Simulation summary

crystal & space group & system & functional & result \\
\hline
cubic NdMg$_{2}$Ag & Fm$\bar{3}$m & - & DFT-r2SCAN & colour CIELAB (L*) 76; colour CIELAB (a*) -7; colour CIELAB (b*) -2; colour CIELAB (C*) 7 \\
rhombohedral BiMg$_{2}$ScO$_{6}$ & R3 & - & DFT-r2SCAN & bulk over shear modulus 1.78; longitudinal sound speed 6.82 km/s; transverse sound speed 3.86 km/s; mean sound speed 4.29 km/s; Debye temperature 566 K; minimum lattice thermal conductivity 1.6 W/(m K) \\
monoclinic Mg$_{7}$Si$_{8}$O$_{22}$(O$_{2}$) & C2/m & - & DFT-r2SCAN & bulk modulus 93 GPa \\
monoclinic BaAgCuF$_{6}$ & C2 & - & r²SCAN+U & magnetisation 0.16 T \\
CeS2Br2 & C2/m & - & r²SCAN+rVV10 shifted to the HSE06 gap & refractive index at 589 nm (nearly perpendicular to the ab plane) 2.41; refractive index at 589 nm (at 8° from a) 2.71; refractive index at 589 nm (along b) 4.07 \\
orthorhombic CaAu$_{3}$Zn$_{2}$ & Cmcm & - & DFT-r2SCAN & electrons per atom (filled shells, Au 5d) 9.8; band centre from the Fermi level (filled shells, Au 5d) -4.82 eV; electrons per atom (filled shells, Zn 3d) 10; band centre from the Fermi level (filled shells, Zn 3d) -7.63 eV \\
tetragonal Ti$_{2}$Pt$_{2}$Au & P4/mbm & - & DFT-r2SCAN & absorption of a small sphere in water (400 to 700 nm) 14 μm²/μm³; absorption of a small sphere in water (700 to 1350 nm) 4.7 μm²/μm³ \\
monoclinic C$_{28}$H$_{18}$Br$_{4}$CuF$_{2}$N$_{2}$O$_{2}$ & C2 & - & r²SCAN+rVV10 & field gradient Vzz (F) 27.4 ×10²¹ V/m²; field gradient's asymmetry (F) 0.16 \\
monoclinic TlCu$_{2}$F$_{4}$ & C2/c & - & DFT-HSE06 & calculated least direct gap 0.22 eV \\
rhombohedral RaCN$_{2}$ & R$\bar{3}$m & - & DFT-r2SCAN & distance to the next valence band 0.00 eV \\
orthorhombic La$_{2}$RuCu & Amm2 & - & DFT-r2SCAN & colour CIELAB (L*) 82; colour CIELAB (a*) 0.00; colour CIELAB (b*) 1; colour CIELAB (C*) 2 \\
monoclinic HfPd$_{2}$Au$_{4}$ & C2/m & - & DFT-r2SCAN & mean Bader charge (Hf) 1.94 e; mean Bader charge (Pd) -0.24 e; mean Bader charge (Au) -0.37 e \\
EuPd3S4 & Pm-3n & 151Eu Mössbauer spectrum & DFT-r2SCAN & isomer shift against EuF3 (Eu) -6.9 mm/s; quadrupole coupling (Eu) 0.00 mm/s \\
orthorhombic V$_{2}$RuPt & Cmmm & - & DFT-r2SCAN & magnetic moment 0.0 μB/atom \\
ZrFe5 & P6/mmm & - & DFT-r2SCAN & volume 14 Å³/atom \\
CaAu6Zn6 & P6/mmm & - & DFT-r2SCAN & mean Bader basin volume (Ca) 12.5 Å³; mean Bader basin volume (Au) 22.0 Å³; mean Bader basin volume (Zn) 12.2 Å³ \\